First-principles data

Mg substituting for Si in A15 Nb3Si (space group Pm-3n) (1 in 8) was studied in r2SCAN+D3(BJ)-ATM, where its energy of substitution equals 2.8 eV. Within r2SCAN, a sodium substitutional on nickel (Na<sub>Ni</sub>) in L12 Ni<sub>3</sub>Sn (on 1 of 24 sublattice sites) is found to have an energy of substitution of 1.8 eV. Within OFR2, an arsenic substitutional on silicon (As<sub>Si</sub>) (next to 3 Ge and 1 Si) in ordered Ge<sub>0.75</sub>Si<sub>0.25</sub> (space group C2) (on 1 of 6 sublattice sites) (remark: doubtful: it includes the strain energy of another functional's geometry) is found to have an energy of substitution of 0.3 eV. A lanthanum substitutional on yttrium (La<sub>Y</sub>) in Y<sub>2</sub>Rh<sub>3</sub>Ge (space group R-3m) (on 1 of 8 sublattice sites) was studied in PBEsol, where its energy of substitution equals 0.3 eV. Within optB88-vdW, a zinc substitutional on arsenic (Zn<sub>As</sub>) (9-fold site) in CaPd<sub>6</sub>As<sub>4</sub> (space group P-6m2) (on 1 of 12 sublattice sites) (remark: doubtful: it includes the strain energy of another functional's geometry) is found to have an energy of substitution of -0.9 eV. Within PBEsol, a platinum substitutional on copper (Pt<sub>Cu</sub>) in stannite-type Cu<sub>2</sub>ZnGeSe<sub>4</sub> (on 1 of 8 sublattice sites) is found to have an energy of substitution of 1.1 eV. Within HSE06, Hf substituting for Sc (site 1 of 2) in Sc2TiO5 (space group Cmc21) (1 in 12) (remark: doubtful: it includes the strain energy of another functional's geometry) is found to have an energy of substitution of 0.7 eV. Cd substituting for Mg in MgLaPt2Al2 (space group P-3m1) (1 in 6) was studied in vdW-DF-C09 (remark: doubtful: it includes the strain energy of another functional's geometry), where its energy of substitution equals 0.3 eV. Within r2SCAN, a fluorine substitutional on sulfur (F<sub>S</sub>) (site 3 of 6) in HfTaSnS<sub>6</sub> (space group P3m1) (on 1 of 24 sublattice sites) (remark: doubtful: it includes the strain energy of another functional's geometry) is found to have an energy of substitution of -1.8 eV. A germanium substitutional on aluminum (Ge<sub>Al</sub>) in ordered Hf<sub>1.5</sub>Ti<sub>1.5</sub>Al (space group Pmmm) (on 1 of 8 sublattice sites) was studied in PET-MAD-S 1.6 (machine-learned potential), where its energy of substitution equals -0.6 eV. Within r2SCAN+SOC, Al substituting for Hg in Ag2HgI4 (space group P-42m) (1 in 4) (remark: doubtful: it includes the strain energy of another functional's geometry) is found to have an energy of substitution of -0.1 eV. Within HSE06, Si substituting for As (site 1 of 4) in Hf3Ni4As4 (space group P1) (1 in 12) is found to have an energy of substitution of 0.7 eV. Within PBEsol, a rhodium substitutional on calcium (Rh<sub>Ca</sub>) in CaAl<sub>2</sub>O<sub>4</sub> (space group P2<sub>1</sub>/m) (on 1 of 4 sublattice sites) is found to have an energy of substitution of 8.2 eV. A lithium substitutional on silver (Li<sub>Ag</sub>) in AgAsO<sub>3</sub> (space group R-3) (on 1 of 8 sublattice sites) was studied in SevenNet-0 (machine-learned potential), where its energy of substitution equals -3.2 eV. A tungsten substitutional on copper (W<sub>Cu</sub>) in rhombohedral beta-CuCNS (on 1 of 8 sublattice sites) was studied in MS0 (remark: doubtful: it includes the strain energy of another functional's geometry), where its energy of substitution equals 4.8 eV. A tin substitutional on gallium (Sn<sub>Ga</sub>) (site 4 of 4) in Ga<sub>4</sub>Al<sub>2</sub>P<sub>3</sub>Sb<sub>3</sub> (space group P3m1) (on 1 of 12 sublattice sites) was studied in mBEEF (remark: doubtful: it includes the strain energy of another functional's geometry), where its energy of substitution equals 1.0 eV. A bismuth substitutional on praseodymium (Bi<sub>Pr</sub>) in KPrS<sub>2</sub> (space group R-3m) (on 1 of 7 sublattice sites) was studied in MACE-MPA-0 (machine-learned potential), where its energy of substitution equals 4.1 eV. A rhodium substitutional on silicon (Rh<sub>Si</sub>) in fluorite-type CoSi<sub>2</sub> (space group Fm-3m) (on 1 of 16 sublattice sites) was studied in HSE06, where its energy of substitution equals 0.8 eV. Within PBEsol, an iron substitutional on lithium (Fe<sub>Li</sub>) in alpha-Li<sub>2</sub>O (on 1 of 32 sublattice sites) is found to have an energy of substitution of 4.6 eV. A gold substitutional on platinum (Au<sub>Pt</sub>) in BaPtSi<sub>3</sub> (space group I4mm) (on 1 of 5 sublattice sites) was studied in PET-OMat-S (machine-learned potential), where its energy of substitution equals 1.1 eV. A tin substitutional on antimony (Sn<sub>Sb</sub>) in La<sub>2</sub>YSb<sub>2</sub> (space group P4/mbm) (on 1 of 16 sublattice sites) was studied in r2SCAN+SOC (remark: doubtful: it includes the strain energy of another functional's geometry), where its energy of substitution equals 0.8 eV. Within LDA, a lithium substitutional on tin (Li<sub>Sn</sub>) in 4H-SnS<sub>2</sub> (on 1 of 8 sublattice sites) (remark: doubtful: it includes the strain energy of another functional's geometry) is found to have an energy of substitution of 2.6 eV. A rhenium substitutional on palladium (Re<sub>Pd</sub>) in Pd<sub>3</sub>In (space group Pm-3m) (on 1 of 24 sublattice sites) was studied in WC (remark: doubtful: it includes the strain energy of another functional's geometry), where its energy of substitution equals 2.1 eV. Within PBEsol, a tellurium substitutional on bromine (Te<sub>Br</sub>) in a sheet of NbS<sub>2</sub>Br<sub>2</sub> (on 1 of 12 sublattice sites) is found to have an energy of substitution of 2.0 eV.